Calculated properties

When rhombohedral Sn₂ZnCdO₆ (No. 146) is calculated with DFT (PBEsol) (remark: doubtful), the direction-averaged hole mass mh (harmonic mean) is 2.726 mₑ.
When Fe substituting for Mo in 3R-MoTe2 (R3m) (8.33% Fe) is calculated with HSE06 hybrid DFT, the total magnetic moment per cell is 2 μ_B and the largest on-site spin moment is 2.835 μ_B.
We ran DFT (PBEsol) on the neutral V_Ga defect (next to 1 Ga and 3 Se) in a sheet of Ga₂SeS (36-atom simulation cell) (remark: doubtful) and found that its vacuum work function is 5.62 eV.
We ran DFT-LDA on an atomically thin sheet of hexagonal BN (No. 187) (3 layers thick) and found that its ionisation energy is 6.04 eV.
When monoclinic Al₂PAs (No. 8) is calculated with r2SCAN meta-GGA, the unit cell dimension a is 13.06 Å, the cell parameter along the b axis is 3.942 Å and the unit cell dimension c is 11.14 Å.
When an atomically thin sheet of monoclinic SnSSe (No. 8) (2 layers thick) is calculated with PBE+D3(BJ) (remark: doubtful), the ionisation energy is 6.03 eV.
When cubic Cd₃ZnSe₄ (No. 215) is calculated with DFT (PBE), the density ρ is 5.300 g/cc, the average nearest-neighbor distance is 2.572 Å, the unit cell dimension a is 6.083 Å, the average distance from Cd to its 4 nearest neighbors is 2.679 Å and the average distance from Zn to its 4 nearest neighbors is 2.507 Å.
When the Cu_Si defect (next to 1 Ni, 5 Pt and 2 Si) in monoclinic NiPt₃Si₄ (No. 11) (with 6.25% copper) is calculated with r2SCAN meta-GGA, the unit cell dimension a is 5.462 Å, the cell parameter along the b axis is 3.496 Å, the unit cell dimension c is 11.90 Å, the average nearest-neighbor distance at the 8-coordinate dopant site is 2.586 Å and the atomic volume change ΔΩ/Ω0 is -0.611 %.
When an atomically thin sheet of monoclinic VYS₆ (No. 6) (2 layers thick) is calculated with rev-vdW-DF2, the average nearest-neighbor distance is 2.292 Å, the height difference Δz between the highest and lowest atoms is 15.54 Å and the average interlayer spacing is 9.211 Å.
We ran DFT (PBE) on the (100) orthorhombic Al₂Ga₃As₅ surface (No. 44) (8.1 Å thick film) and found that its computed direct band gap is 1.157 eV. Experimentally, Al0.40Ga0.60As (alloy, F-43m) has a band gap of 1.92 eV (film, 296 K, band-edge photoluminescence peak energy, composition by AES).
When the Te_I defect (3-fold site) in monoclinic Pd₃YN₂I₂ (No. 9) (1-in-8 replacement) is calculated with DFT (PBE), the substitution energy is 0.75 eV.
When a neutral O vacancy in anti-Ruddlesden-Popper Ca4Sb2O (I4/mmm) (35-atom cell) is calculated with HSE06+D3(BJ), the computed E_gap (HOMO-LUMO) is 0.855 eV.
When monoclinic Al₃Ga₃Sb₂P₄ (No. 8) is calculated with r2SCAN meta-GGA (remark: doubtful: it includes the strain energy of another functional's geometry), the ΔH_mix relative to GaAlP₂ (Cm) and GaAlSb₂ (Cm) is 37.18 meV/atom.
When the (001) orthorhombic MnP surface (No. 62) (5.8 Å thick film) is calculated with r2SCAN meta-GGA (remark: doubtful), the DOS within ~0.2 eV of EF is 1.210 states/eV per atom.
When orthorhombic NbTiSi₄ (No. 22) is calculated with DFT-LDA, the unit cell dimension a is 4.749 Å, the cell parameter along the b axis is 8.198 Å and the unit cell dimension c is 8.528 Å.
We ran PET-MAD-S 1.6 (machine-learned potential) on the (100) monoclinic WNbSi₄ surface (No. 12) (4.0 Å thick film) and found that its γ_surf is 1.93 J/m².
We ran r2SCAN+D3(BJ) on a neutral Ga vacancy (site 2 of 4) in Ga4As3P (Cm) (32-atom cell, from the pure elements) (remark: doubtful: it includes the strain energy of another functional's geometry) and found that its E_form is 3.83 eV.
We ran DFT (PBE) on the Se_Sb defect (next to 3 B and 1 Ga) in rhombohedral GaBSb₂ (No. 160) (1-in-14 replacement) (remark: doubtful: it includes the strain energy of another functional's geometry) and found that its substitution energy is 0.72 eV.
When scheelite WCaO₄ is calculated with HSE06@PBE, the computed bandgap energy is 5.84 eV.
We ran DFT (PBE) on a neutral Se vacancy (site 1 of 3) in Cu2SSe (P3m1) (36-atom cell) and found that its DOS within ~0.4 eV of EF is 0.427 states/eV per atom.
When a neutral Ca vacancy in cubic CaTiO3 (Pm-3m) (40-atom cell, from the pure elements) is calculated with DFT (PBEsol), the E_form is 8.08 eV.
We ran DFT (PBE) on the neutral Hᵢ defect in trigonal MoWSe₂Te₂ (No. 156) (24-atom simulation cell) and found that its computed maximum gap around the Fermi energy is 0.332 eV and its computed E_gap (HOMO-LUMO) is 0.000 eV.
When triclinic TiK₄O₄ (No. 2) is calculated with HSE06 hybrid DFT, the computed bandgap energy is 4.76 eV.
We ran DFT (PBE) on the (112̄0) trigonal ZnSiN₂ surface (No. 156) (9.1 Å thick film) and found that its ionisation energy is 5.04 eV.